[PET-OMAD-S (machine-learned potential)] cubic ReO3, -1.5% axial strain in the [110] direction: lowest zone-center optical phonon frequency (negative if imaginary) = 347.7 cm⁻¹
[SevenNet-l3i5 (machine-learned potential)] ScMgGe [P63/mmc, hexagonal]: lowest zone-center optical phonon frequency (negative if imaginary) = -78.16 cm⁻¹
[DFT-PBEsol] InAl2NAs2 [I-4m2], +2% biaxial strain in the (001) plane: lowest zone-center optical phonon frequency (negative if imaginary) = 55.92 cm⁻¹
[PET-OMat-S (machine-learned potential)] half-Heusler VCoSn [F-43m, cubic]: lowest zone-center optical phonon frequency (negative if imaginary) = 212.0 cm⁻¹
[DFT-PBEsol] antifluorite Rb2Te: lowest zone-center optical phonon frequency (negative if imaginary) = 71.94 cm⁻¹
[PET-OMAD-S (machine-learned potential)] Hf2TiC3 [P-3m1, trigonal]: lowest zone-center optical phonon frequency (negative if imaginary) = 115.5 cm⁻¹
[MACE-MPA-0 (machine-learned potential)] wurtzite ZnO: lowest zone-center optical phonon frequency (negative if imaginary) = 92.88 cm⁻¹
[DFT (r2SCAN)] ordered Ta0.5Nb0.5N [P-6m2, hexagonal]: lowest zone-center optical phonon frequency (negative if imaginary) = 180.0 cm⁻¹